{"compound": "the aqueous oxidation of the Si-Ge bond of Si(GeH3)(OH)F-GeH3 (a cluster model of SiGe) by HO2⁻", "system": "3 further explicit waters, etchant at 1 mol/L, multistep oxidation", "method": "ωB97M-V/SMD//B3LYP-D4", "remark": "this method missed its lab check", "relative Gibbs energy of the pre-reactive complex (25 °C, separated reactants as zero) [kJ/mol]": -24.2, "G(TS1) − ΣG(isolated reactants) at 25 °C (Si–O bond formation and 2 H transfers) [kJ/mol]": 17.6, "ΔG of the first intermediate (adduct) vs. separated reactants at 25 °C [kJ/mol]": -25.9, "ΔG(isolated reactants → transition state 2) for cleavage of the Si–Ge bond at 25 °C [kJ/mol]": -18.5, "ΔG of the second intermediate vs. separated reactants (bond broken, new group bound to the center, 25 °C) [kJ/mol]": -36.0, "Gibbs energy of the third transition state relative to the separated reactants (Ge-O forms, O-O breaks and H transfer, 25 °C) [kJ/mol]": 9.9}
{"compound": "Si–O bond scission in Si(CH₃)(OH)₂-OH, a molecular model of low-k organosilicate glass, via acidic hydrolysis with H₃O⁺ in water", "system": "3 further explicit waters, etchant at 1 mol/L, associative path", "method": "ωB97M-V/SMD//B3LYP-D4", "remark": "this method missed its lab check; probably too high, as the hydronium must stay beside the bond", "relative Gibbs energy of the pre-reactive complex (25 °C, separated reactants as zero) [kJ/mol]": 25.3, "Gibbs free energy of the intermediate (adduct) relative to the separated reactants at 25 °C [kJ/mol]": 76.5, "relative Gibbs energy of the post-reaction complex (25 °C, separated reactants as zero) [kJ/mol]": 28.2}
{"compound": "Si–O bond cleavage in the silicon oxynitride cluster model SiF₃-OSi(NH₂)₃ by H₃PO₄ in aqueous solution", "system": "3 further explicit waters, etchant at 1 mol/L, associative path", "method": "LC-ωPBE-D3(BJ)/SMD//B3LYP-D4", "remark": "this method missed its lab check", "relative Gibbs energy of the pre-reactive complex (25 °C, separated reactants as zero) [kJ/mol]": -6.4, "ΔG of the first intermediate (adduct) vs. separated reactants at 25 °C [kJ/mol]": -33.4, "ΔG_TS2 relative to the free reactants (Si-O bond forming, T = 25 °C) [kJ/mol]": -9.6, "Gibbs free energy of the second intermediate (adduct) relative to the separated reactants at 25 °C [kJ/mol]": -37.4, "Gibbs energy ΔG of transition state 3 (involving 2 hydrogen transfers) at 25 °C referenced to the reactants at infinite separation [kJ/mol]": -33.2, "Gibbs energy ΔG at 25 °C of the third intermediate (an adduct) referenced to infinitely separated reactants [kJ/mol]": -41.2}
{"compound": "reaction of HF with WO₂(OH)–OWO₂OH (model compound for WO₃) that cleaves the W–O linkage in aqueous solution", "system": "no further explicit waters, etchant at 1 mol/L, a path on which the metal first binds the new group", "method": "r²SCAN-D4/SMD//B3LYP-D4", "remark": "this method missed its lab check; includes the metal's uptake of water; the metal may hold too few waters; forms with a further bridge, which can be much lower, were left out", "relative Gibbs energy of the pre-reactive complex (25 °C, separated reactants as zero) [kJ/mol]": 1.9, "free energy of TS1 (W–F formation with H transfer) relative to the isolated reactants at 25 °C [kJ/mol]": 6.6, "Gibbs free energy of the intermediate (bond intact, new non-water ligand on the metal) relative to the separated reactants at 25 °C [kJ/mol]": -40.8, "ΔG(isolated reactants → transition state 2) for cleavage of the W–O bond at 25 °C [kJ/mol]": 3.1, "relative Gibbs energy of the post-reaction complex (25 °C, separated reactants as zero) [kJ/mol]": -4.3}
{"compound": "water-induced splitting of the Si–N linkage of Si(OH)₃-NHSiH₃ (a molecular model of silicon nitride) in aqueous media", "system": "2 further explicit waters, in pure water, associative path", "method": "r²SCAN-D4/SMD//B3LYP-D4", "remark": "this method missed its lab check", "relative Gibbs energy of the pre-reactive complex (25 °C, separated reactants as zero) [kJ/mol]": 8.2, "G(TS1) − ΣG(isolated reactants) at 25 °C (Si–O bond formation and 2 H transfers) [kJ/mol]": 73.4, "Gibbs free energy of the intermediate (adduct) relative to the separated reactants at 25 °C [kJ/mol]": 19.4, "ΔG(isolated reactants → transition state 2) for cleavage of the Si–N bond at 25 °C [kJ/mol]": 22.7, "relative Gibbs energy of the post-reaction complex (25 °C, separated reactants as zero) [kJ/mol]": -28.2}
{"compound": "the aqueous cleavage of the Si-O bond of Si(CH3)(OH)2-OSiH3 (a cluster model of a low-k organosilicate) by OH⁻", "system": "no further explicit waters, etchant at 1 mol/L, associative path", "method": "ωB97M-V/C-PCM//B3LYP-D4", "remark": "this method missed its lab check; with so few waters the separated reactants lie too high, so the etchant seems too reactive", "relative Gibbs energy of the pre-reactive complex (25 °C, separated reactants as zero) [kJ/mol]": -66.2, "Gibbs free energy of the first transition state (Si-O bond formation) relative to the separated reactants at 25 °C [kJ/mol]": -13.0, "Gibbs free energy of the intermediate (adduct) relative to the separated reactants at 25 °C [kJ/mol]": -44.5, "ΔG(isolated reactants → transition state 2) for cleavage of the Si–O bond at 25 °C [kJ/mol]": -36.2, "relative Gibbs energy of the post-reaction complex (25 °C, separated reactants as zero) [kJ/mol]": -70.0}
{"compound": "Si-O scission by HF₂⁻(aq) in Si(OH)₃-OTi(OH)₃ (Ti silicate cluster)", "system": "3 further explicit waters, etchant at 1 mol/L, associative path", "method": "LC-ωPBE-D3(BJ)/SMD//B3LYP-D4", "remark": "this method missed its lab check; includes the metal's uptake of water; the metal may hold too few waters; forms with a further bridge, which can be much lower, were left out", "relative Gibbs energy of the pre-reactive complex (25 °C, separated reactants as zero) [kJ/mol]": -5.2, "Gibbs free energy of the first transition state (Si-F bond formation) relative to the separated reactants at 25 °C [kJ/mol]": 33.9, "Gibbs free energy of the intermediate (adduct) relative to the separated reactants at 25 °C [kJ/mol]": 7.4, "ΔG(isolated reactants → transition state 2) for cleavage of the Si–O bond at 25 °C [kJ/mol]": 28.7, "relative Gibbs energy of the post-reaction complex (25 °C, separated reactants as zero) [kJ/mol]": 6.3}
{"compound": "aqueous cleavage of the Si-O bond of Si(OH)2-O in the ring Si(OH)2O(SiH2O)4 (a cluster model of SiO2) by OH⁻ with N(CH3)4⁺", "system": "3 further explicit waters, etchant at 1 mol/L, its parts already together, associative path", "method": "PBE0-D3(BJ)/SMD//B3LYP-D4", "remark": "this method missed its lab check", "relative Gibbs energy of the pre-reactive complex (25 °C, separated reactants as zero) [kJ/mol]": -36.3, "free energy of TS1 (Si–O formation with H transfer) relative to the isolated reactants at 25 °C [kJ/mol]": 34.5, "Gibbs free energy of the intermediate (adduct) relative to the separated reactants at 25 °C [kJ/mol]": -5.7, "ΔG(isolated reactants → transition state 2) for cleavage of the Si–O bond at 25 °C [kJ/mol]": 18.6, "relative Gibbs energy of the post-reaction complex (25 °C, separated reactants as zero) [kJ/mol]": -36.0}
{"compound": "the aqueous cleavage of the Sn-O bond of Sn(OH)-OSnOH (a cluster model of SnO) by OH⁻", "system": "3 further explicit waters, etchant at 1 mol/L, hydrolysis", "method": "r²SCAN-D4/SMD//B3LYP-D4", "remark": "this method missed its lab check; includes the metal's uptake of water; the metal may hold too few waters; forms with a further bridge, which can be much lower, were left out", "relative Gibbs energy of the pre-reactive complex (25 °C, separated reactants as zero) [kJ/mol]": -108.2, "relative Gibbs energy of the post-reaction complex (25 °C, separated reactants as zero) [kJ/mol]": -93.0}
{"compound": "the aqueous cleavage of the Si-Si bond of Si(OH)3-Si(SiH3)3 (a cluster model of silicon) by HF", "system": "3 further explicit waters, etchant at 1 mol/L, associative path", "method": "ωB97M-V/SMD//B3LYP-D4", "remark": "this method missed its lab check", "relative Gibbs energy of the pre-reactive complex (25 °C, separated reactants as zero) [kJ/mol]": 17.2, "Gibbs free energy of the first transition state (Si-F bond formation) relative to the separated reactants at 25 °C [kJ/mol]": 51.5, "ΔG of the first intermediate (adduct) vs. separated reactants at 25 °C [kJ/mol]": 48.1, "ΔG(separated reactants → TS2) for Si–Si bond cleavage at 25 °C [kJ/mol]": 51.9, "ΔG of the second intermediate vs. separated reactants (bond broken, new group bound to the center, 25 °C) [kJ/mol]": 29.5, "relative Gibbs energy of the post-reaction complex (25 °C, separated reactants as zero) [kJ/mol]": -99.9}
{"compound": "bond-breaking attack by aqueous HF, with HCl present, on the Si–O bond of the low-k SiOCH model cluster Si(CH₃)₂(OH)–OSiH₃", "system": "3 further explicit waters, etchant at 1 mol/L, its parts already together, associative path", "method": "r²SCAN-D4/SMD//B3LYP-D4", "remark": "this method missed its lab check", "relative Gibbs energy of the pre-reactive complex (25 °C, separated reactants as zero) [kJ/mol]": 15.1, "free energy of TS1 (Si–F formation with H transfer) relative to the isolated reactants at 25 °C [kJ/mol]": 65.8, "ΔG of the first intermediate (adduct) vs. separated reactants at 25 °C [kJ/mol]": 60.7, "free energy of the hydrogen-transfer transition state TS2 with respect to the isolated reactants at 25 °C [kJ/mol]": 65.2, "Gibbs free energy of the second intermediate (adduct) relative to the separated reactants at 25 °C [kJ/mol]": 62.1, "relative Gibbs energy of the post-reaction complex (25 °C, separated reactants as zero) [kJ/mol]": -0.5}
{"compound": "Si-Si bond-breaking attack of NH₂O⁻(aq) on the SiH₂(OH)-SiH₃ cluster model of silicon", "system": "3 further explicit waters, etchant at 1 mol/L, associative path", "method": "r²SCAN-D4/SMD//B3LYP-D4", "remark": "this method missed its lab check", "relative Gibbs energy of the pre-reactive complex (25 °C, separated reactants as zero) [kJ/mol]": -20.6, "Gibbs free energy of the first transition state (Si-O bond formation) relative to the separated reactants at 25 °C [kJ/mol]": 7.8, "ΔG of the first intermediate (adduct) vs. separated reactants at 25 °C [kJ/mol]": -10.2, "ΔG(separated reactants → TS2) for Si–Si bond cleavage at 25 °C [kJ/mol]": 20.3, "ΔG of the second intermediate vs. separated reactants (bond broken, new group bound to the center, 25 °C) [kJ/mol]": -8.2, "relative Gibbs energy of the third transition state (hydrogen transfer, 25 °C, separated reactants = 0) [kJ/mol]": -8.1}
{"compound": "reaction of OH⁻ with Si(CF₃)(OH)₂-OSiH₃ in water that breaks the Si-O bond (cluster model of a low-k film or silane monolayer)", "system": "3 further explicit waters, etchant at 1 mol/L, associative path", "method": "ωB97M-V/SMD//B3LYP-D4", "remark": "this method missed its lab check", "relative Gibbs energy of the pre-reactive complex (25 °C, separated reactants as zero) [kJ/mol]": -35.9, "G(TS1) − ΣG(isolated reactants) at 25 °C (Si–O bond formation and 2 H transfers) [kJ/mol]": 12.2, "Gibbs free energy of the intermediate (adduct) relative to the separated reactants at 25 °C [kJ/mol]": -50.9, "ΔG(isolated reactants → transition state 2) for cleavage of the Si–O bond at 25 °C [kJ/mol]": -4.0, "relative Gibbs energy of the post-reaction complex (25 °C, separated reactants as zero) [kJ/mol]": -27.5}
{"compound": "reaction Si(OH)₃-OH + H2O (Si–O cleavage, aq)", "system": "2 further explicit waters, in pure water, associative path", "method": "DLPNO-CCSD(T)/CBS//B3LYP-D4 plus ωB97M-V/SMD solvation", "remark": "this method missed its lab check", "relative Gibbs energy of the pre-reactive complex (25 °C, separated reactants as zero) [kJ/mol]": 17.0, "Gibbs free energy of the intermediate (adduct) relative to the separated reactants at 25 °C [kJ/mol]": 107.2, "relative Gibbs energy of the post-reaction complex (25 °C, separated reactants as zero) [kJ/mol]": 13.2}
{"compound": "Si-Si bond oxidation of SiH₃-SiH₃ (silicon cluster model) by H₂O₂ in aqueous solution", "system": "2 further explicit waters, etchant at 1 mol/L, multistep oxidation", "method": "DLPNO-CCSD(T)/CBS//B3LYP-D4 plus ωB97M-V/SMD solvation", "remark": "this method missed its lab check", "relative Gibbs energy of the pre-reactive complex (25 °C, separated reactants as zero) [kJ/mol]": 30.0, "Gibbs free energy of the first transition state (Si-O bond formation) relative to the separated reactants at 25 °C [kJ/mol]": 127.6, "ΔG (separated reactants → intermediate, bond uncleaved, T = 25 °C) [kJ/mol]": 122.6, "G_rel of TS2 (Si–O formation, Si–Si and O–O scission, 25 °C, zero at isolated reactants) [kJ/mol]": 123.2, "relative Gibbs energy of the post-reaction complex (25 °C, separated reactants as zero) [kJ/mol]": -487.2}
{"compound": "aqueous cleavage of the Si-O bond of SiH2(SiH3)-OH (a cluster model of silicon) by acid hydrolysis with H3O⁺", "system": "3 further explicit waters, etchant at 1 mol/L, associative path", "method": "DLPNO-CCSD(T)/CBS//B3LYP-D4 plus ωB97M-V/SMD solvation", "remark": "this method missed its lab check; probably too high, as the hydronium must stay beside the bond", "relative Gibbs energy of the pre-reactive complex (25 °C, separated reactants as zero) [kJ/mol]": 29.9, "Gibbs free energy of the intermediate (adduct) relative to the separated reactants at 25 °C [kJ/mol]": 52.6, "relative Gibbs energy of the post-reaction complex (25 °C, separated reactants as zero) [kJ/mol]": 32.8}